DFT results

At the DFT (LDA) level, tetragonal AuCoLa2Sb4 (P-4m2, #115) shows a computed electronic band gap of 0.00 eV.
According to rigid-ion Morse (force field), MgSiO3 (R32) (-2.4% uniaxial strain along [1-100]) has a strain energy of 4.215 meV per atom and a σ_uniaxial (tensile > 0) of -6.305 GPa.
At the PBE+D3(BJ) level, trigonal Mo2S7SeTa2 (P3m1, #156) (-0.75% biaxial strain in the (0001) plane) shows an electronic DOS in a window of about ±0.4 eV centered on the Fermi energy of 0.323 states/eV per atom, a strain energy of 1.913 meV per atom and an average in-plane stress (tensile positive) of -2.030 GPa.
At the DFT-PBEsol level, monoclinic Al3As2In2Sb3 (Cm, #8) shows a formation energy of -0.17 eV atom⁻¹.
According to MACE-MPA-0 (machine-learned potential), orthorhombic Ge3Si2Sn (Imm2, #44) (-2.4% biaxial strain in the (001) plane) (remark: without LO-TO splitting) has a maximum zone-center phonon frequency (no LO-TO splitting) of 317 cm^-1.
According to MACE-MPA-0 (machine-learned potential), cubic C4Hf3Nb (Pm-3m, #221) has a mean atomic volume of 12.3 Å^3/atom.
At the DFT (LDA) level, monoclinic ordered In0.8Ga0.2P (Cm, #8) (+3% biaxial strain in the (010) plane, other dimensions held) (remark: doubtful: the gap is so narrow that the bands may be inverted) shows a hole effective mass mh* harmonically averaged over directions of 0.068 m_0.
According to DFT-PBEsol, ZnGaAlO4 (Imma) has a me* of 0.29 m_0.